DFT results

When Al substituting for Hg in Cd2HgZnTe4 [R3m] (1 in 4) is calculated with PBEsol, the calculated largest gap near EF is 0.371 eV and the calculated energy gap between occupied and unoccupied states is 0.000 eV.
When a neutral vacancy on the Br sublattice in HfBr2I2 [P2/c] (calculated in a cell of 30 atoms) is calculated with rVV10 (remark: doubtful: it relaxed to a cell whose proportions differ from the given one's by over 8%), the calculated largest gap near EF is 1.411 eV and the calculated energy gap between occupied and unoccupied states is 0.491 eV.